First-principles data

| compound | space group | theory | colour CIELAB (L*) | colour CIELAB (a*) | colour CIELAB (b*) | colour CIELAB (C*) |
|---|---|---|---|---|---|---|
| Ca-La-Pt compound CaLaPt | Amm2, No. 38 | r2SCAN | 75 | 3 | 14 | 15 |
| La-In-Bi compound La2In3Bi3 | Pmmm, No. 47 | r2SCAN+rVV10 | 84 | 2 | 4 | 4 |
| Ca-Rh-Ag compound Ca8RhAg2 | C2/m, No. 12 | r2SCAN | 84 | 0.00 | 8 | 8 |
| V4Ru5Pd | P4/mmm | r2SCAN | 84 | 1 | -1 | 2 |
| SrIn3Ga2 | Immm | r2SCAN | 85 | 0.00 | -2 | 2 |
| Sr-Ca-Ag compound SrCa3Ag4 | P4/mmm, No. 123 | r2SCAN | 81 | -3 | 8 | 8 |
| Hf-Mn-Ir compound Hf4MnIr3 | I4/mmm, No. 139 | r2SCAN | 77 | 0.00 | 2 | 2 |
| SrCo2P2N | I4/mmm | r2SCAN | 61 | 5 | -1 | 5 |
| Y-Pt-Ag compound Y2PtAg | Pmc21, No. 26 | r2SCAN | 75 | 4 | 6 | 7 |
| barium gold silicide Ba2AuSi2 | C2/m, No. 12 | r2SCAN | 70 | 1 | 0.00 | 1 |
| yttrium aluminum silicide Y3AlSi3 | Cmcm, No. 63 | r2SCAN | 74 | 2 | 1 | 2 |
| Hf-In compound HfIn2 | Cmcm, No. 63 | r2SCAN | 79 | 0.00 | -2 | 2 |
| platinum aluminum germanide Pt8Al2Ge | C2/m, No. 12 | r2SCAN | 80 | 1 | 4 | 4 |
| thulium zinc germanide Tm4Zn5Ge6 | Cmc21, No. 36 | r2SCAN | 78 | -1 | 0.00 | 1 |
| Y-Hf-Ni compound YHfNi | P4/nmm, No. 129 | r2SCAN | 74 | 4 | 0.00 | 4 |
| V4Ga2CN | P-3m1, No. 164 | r2SCAN | 77 | -2 | 2 | 3 |
| Mg-In-Sn compound Mg2In8Sn | C2/m, No. 12 | r2SCAN | 94 | 0.00 | 0.00 | 0.00 |
| In8IrO8 | Fm-3m | r2SCAN | 51 | -1 | -14 | 14 |
| palladium gold selenide PdAuSe4 | C2/m, No. 12 | r2SCAN | 88 | -1 | 2 | 2 |
| CaPt5Sb2 | Immm | r2SCAN | 79 | -2 | 9 | 9 |
| strontium copper aluminum silicide SrCuAl2Si | I4mm, No. 107 | r2SCAN | 76 | -6 | -6 | 9 |
| GeNb4Se8 | P63/mmc, No. 194 | r2SCAN | 68 | 0.00 | -5 | 5 |
| Ba-Mg-Pt-Ga compound BaMg2PtGa | I4mm, No. 107 | r2SCAN | 82 | 3 | 7 | 7 |
| La4SiAsS2 | P2/m, No. 10 | r2SCAN+rVV10 | 59 | 2 | -4 | 5 |